Computed values

r2SCAN gives Ge-doped antipolar orthorhombic Pbca Hf0.5Zr0.5O2 with 6.25% of the cation sites occupied by Ge (clamped to the polar phase's (001) plane at +3% biaxial strain, in its own lowest orientation, one quasi-random Hf15Zr15Ge2O64 cell) (remark: not checked against measurements) a shortest edge of the pseudocubic cell of 4.892 Å, a middle edge of the pseudocubic cell of 5.179 Å and a longest edge of the pseudocubic cell of 5.461 Å.
r2SCAN predicts that tetragonal Hf0.5Zr0.5O2:Si (P42/nmc, Si at 9.38% of cations) (stress-free, one quasi-random Zr15Hf14Si3O64 cell) (remark: not checked against measurements; the tetragonal cell is distorted, and is tetragonal only on average) has a shortest edge of the pseudocubic cell of 5.038 Å, a middle edge of the pseudocubic cell of 5.039 Å and a longest edge of the pseudocubic cell of 5.262 Å.
r2SCAN gives HfO2 + 6.25 at.% La (cation basis), orthorhombic Pbca, antipolar, with 1.56% of O sites empty to balance the dopant charge (stress-free, one quasi-random Hf30La2O63 cell) (remark: not checked against measurements) a shortest edge of the pseudocubic cell of 5.036 Å, a middle edge of the pseudocubic cell of 5.109 Å and a longest edge of the pseudocubic cell of 5.261 Å.
LDA gives t-phase ZrO2 (P42/nmc) with 3.12% Ba (cation-site basis) and 1.56% compensating O vacancies (O-site basis) (clamped to the polar phase's (111) plane at 0% biaxial strain, in its own lowest orientation, one quasi-random Zr31BaO63 cell) (remark: not checked against measurements) a shortest edge of the pseudocubic cell of 5.062 Å, a middle edge of the pseudocubic cell of 5.064 Å and a longest edge of the pseudocubic cell of 5.141 Å.
r2SCAN gives P21/c monoclinic Hf0.5Zr0.5O2 with 6.25% Y and 6.25% Gd cation-site substitution and 3.12% compensating O-site vacancies (stress-free, one quasi-random Hf14Zr14Y2Gd2O62 cell) (remark: not checked against measurements) a shortest edge of the pseudocubic cell of 5.181 Å, a middle edge of the pseudocubic cell of 5.229 Å and a longest edge of the pseudocubic cell of 5.339 Å.
HSE06 predicts that monoclinic (P21/c) HfO2 with Ce on 9.38% of the cation sites (stress-free, one quasi-random Hf29Ce3O64 cell) (remark: not checked against measurements) has a shortest edge of the pseudocubic cell of 5.172 Å, a middle edge of the pseudocubic cell of 5.196 Å and a longest edge of the pseudocubic cell of 5.348 Å.
r2SCAN predicts that tetragonal (P42/nmc) HfO2 with Si on 6.25% of the cation sites (clamped to the polar phase's (111) plane at -1% biaxial strain, in its own lowest orientation, one quasi-random Hf30Si2O64 cell) (remark: not checked against measurements; the tetragonal cell is distorted, and is tetragonal only on average) has a shortest edge of the pseudocubic cell of 5.051 Å, a middle edge of the pseudocubic cell of 5.087 Å and a longest edge of the pseudocubic cell of 5.227 Å.
r2SCAN+rVV10 gives t-phase Hf0.5Zr0.5O2 (P42/nmc) with 3.12% Ba (cation-site basis) and 1.56% compensating O vacancies (O-site basis) (clamped to the polar phase's (111) plane at -3% biaxial strain, in its own lowest orientation, one quasi-random Zr16Hf15BaO63 cell) (remark: not checked against measurements; the tetragonal cell is distorted, and is tetragonal only on average) a shortest edge of the pseudocubic cell of 5.141 Å, a middle edge of the pseudocubic cell of 5.152 Å and a longest edge of the pseudocubic cell of 5.253 Å.
PBEsol predicts that Hf0.5Zr0.5O2 + 6.25 at.% La (cation basis), orthorhombic Pbca, antipolar, with 1.56% of O sites empty to balance the dopant charge (clamped to the polar phase's (001) plane at +1% biaxial strain, in its own lowest orientation, one quasi-random Hf15Zr15La2O63 cell) (remark: not checked against measurements) has a shortest edge of the pseudocubic cell of 5.004 Å, a middle edge of the pseudocubic cell of 5.111 Å and a longest edge of the pseudocubic cell of 5.324 Å.
r2SCAN gives monoclinic (P21/c) Hf0.5Zr0.5O2 with Ca on 3.12% of the cation sites and compensating vacancies on 1.56% of the O sites (clamped to the polar phase's (001) plane at -3% biaxial strain, in its own lowest orientation, one quasi-random Zr16Hf15CaO63 cell) (remark: not checked against measurements) a shortest edge of the pseudocubic cell of 4.904 Å, a middle edge of the pseudocubic cell of 5.111 Å and a longest edge of the pseudocubic cell of 5.440 Å.
r2SCAN+rVV10 predicts that P21/c ZrO2 co-doped with 6.25% Ta on the cation sublattice and 3.12% N on the anion sublattice (stress-free, one quasi-random Zr30Ta2O62N2 cell) (remark: not checked against measurements) has a shortest edge of the pseudocubic cell of 5.123 Å, a middle edge of the pseudocubic cell of 5.213 Å and a longest edge of the pseudocubic cell of 5.299 Å.
LDA gives Sc-Nb co-doped m-Hf0.5Zr0.5O2 (P21/c), 12.5 cat% Sc and 12.5 cat% Nb (stress-free, one quasi-random Hf12Zr12Sc4Nb4O64 cell) (remark: not checked against measurements) a shortest edge of the pseudocubic cell of 5.037 Å, a middle edge of the pseudocubic cell of 5.137 Å and a longest edge of the pseudocubic cell of 5.199 Å.